Simulation summary

[transition-state theory on rev-vdW-DF2//r2SCAN+rVV10 (no better than guessing on published processes)] bare Ru(0001) vs. methylated amorphous SiO₂ standing in for SiOCH, σ(Si-CH₃) = 2.8 nm⁻², σ(OH) = 1.4 nm⁻², initial uptake of bis(ethylcyclopentadienyl)ruthenium after the inhibitor benzaldehyde (100 Pa; a layer with a one-molecule gap in each cell wherever it stays), 10 Pa precursor partial pressure (remark: this method missed its lab check on sticking probabilities; first steps on ideal surfaces, not a film's selectivity; one patch of a glass that a learned potential made; the slab may have a lower form; this approach missed its lab check on selectivity; uptake on Ru(0001) may be too high; uptake on SiOCH is rough): log10(R_Ru(0001)/R_SiOCH) for uptake at 250 °C = 17.1, log10(R_Ru(0001)/R_SiOCH) for uptake at 350 °C = 13.7